Computed values

crystal & system & functional & remark & result \\
\hline
dmbd adsorbed on Al/Ru-terminated RuAl(110) & dmbd: 2,3-dimethylbutadiene & rev-vdW-DF2 & this method missed its lab check & adsorption energy E$_{ads}$ (negative = bound) -2.27 eV; formation energy relative to CH$_4$(g) and H$_2$(g) 3.54 eV \\
ZrCl4 adsorbed on fluorinated MgO(111), with 13.1 bridging F per nm² & coverage 1.09 per nm², intact & r2SCAN+rVV10 & - & closest-contact distance between adsorbate Zr and surface F atoms not bonded to each other 3.56 Å; largest-magnitude change in Zr-Cl bond length on adsorption (signed) 0.002 Å \\